Simulation summary

[transition-state theory on rev-vdW-DF2//r2SCAN+rVV10] clean Ru(0001), reaction MoO2Cl2 → MoO2Cl* + Cl* at a full inhibitor layer of ethanol (bound by EtOH → C2H5O* + ½ H2; 5.7 per nm²), less one molecule per cell,, 1.57 nm² supercell, gas pressure 10 Pa (remark: not checked against measurements; from a constrained structure, not a true saddle; the adsorbed precursor is ionized, so this holds only at about one per cell; the inhibitors move aside, over an unknown barrier; the top may be a constrained point on the way into the layer; with estimated vibrations): log10(net TOF / s⁻¹) at 250 °C, without competing reactions = 0.4, log10(net TOF / s⁻¹) at 400 °C, without competing reactions = 0.2, log10(net TOF / s⁻¹) at 550 °C, without competing reactions = 0.1
[RPBE + defect scattering theory] CoSi2 (cobalt disilicide) (Fm-3m, cubic), hafnium interstitial (remark: not checked against measurements): specific residual resistivity (dilute limit) = 5.76 μΩ cm per at.%
[PBEsol ΔSCF on r2SCAN+rVV10 geometries] clean C54-TiSi2(001) slab, surface Si atom (bonded to 2 Si and 4 Ti, and to Hf of the adsorbate; level with the adsorbate-free surface's top heavy atom) beside intact adsorbed HfCp(NMe2)3, adsorbed at a surface density of 0.64 × 10¹⁴ per cm² (remark: its lab check passed, but had no case like this; the thin slab distorts; the surface is metastable, as it has a lower form; partly dissociated, with a bond stretched by over 18%): Si 2p3/2 binding energy (referenced to the Fermi level, calibrated to one measured line) = 99.10 eV, silicon 2p3/2 core-electron binding energy shift (ΔCEBE) from the same level in the substrate = -0.06 eV
[rev-vdW-DF2 on r2SCAN+rVV10 geometries] OSG network (SiCOH) of composition Si30C10O55H30 with a third as many CH3 groups as silicon atoms, one CO2 molecule, site of lowest insertion energy in one supercell, nearest atom of the unperturbed glass 2.87 Å from its center, tightest contact O–H 2.83 Å (remark: not checked against measurements; the glass is a bond-switching model): gas insertion energy E_ins (w.r.t. the free gas, negative for binding) = -0.35 eV
[a collision-limit estimate on PBE0-D3(BJ)] gas-phase reaction TePh2 → TePh + Ph (remark: not checked against measurements): log10 of an upper bound on the high-pressure rate constant in s⁻¹ at 200 °C = -9.7, log10 of an upper bound on the high-pressure rate constant in s⁻¹ at 300 °C = -4.7, log10 of an upper bound on the high-pressure rate constant in s⁻¹ at 400 °C = -1.1
[PBEsol on rescaled r2SCAN geometries] TiAl (P4/mmm), free-standing 0.76 nm diameter [110] nanowire, indices of the four-atom cell, 8 atoms per repeat, as Al4Ti4, 300 K, current along the wire (remark: not checked against measurements): ballistic conductance at -0.2 eV relative to the Fermi level = 5.26 G₀, ballistic conductance at -0.1 eV relative to the Fermi level = 5.25 G₀, ballistic conductance at +0.1 eV relative to the Fermi level = 5.09 G₀, ballistic conductance at +0.2 eV relative to the Fermi level = 5.53 G₀
[DFT (r2SCAN)] amorphous oxide with a metal composition of In:Ga:Zn = 2:2:1, O atom (bonded to 3 In and 1 Ga; 2.87 Å from the defect) at interstitial H (charge -1; as a hydroxyl; nearest metals Ga at 2.3 Å, In at 2.7 Å, Ga at 2.9 Å, In at 2.9 Å and Ga at 2.9 Å) (remark: such values missed their lab check; a learned potential made the glass; metals trap two of the electrons, and in HSE06 such forms are almost never as stable as charge +1): C_Q(¹⁷O) = 2.37 MHz, quadrupolar asymmetry parameter η_Q = 0.22
[DFT (PBEsol)] CuAl2 (copper dialuminide) (I4/mcm, tetragonal), titanium-for-copper substitution (remark: not checked against measurements): defect formation energy relative to the lowest-energy Ti site at the Cu-rich limit where a native defect becomes spontaneous = 1.88 eV, defect formation energy relative to the lowest-energy Ti site at the Al-rich limit where a native defect becomes spontaneous = 0.55 eV, formation energy relative to the most stable Ti site, at the midpoint of the chemical potential range = 1.21 eV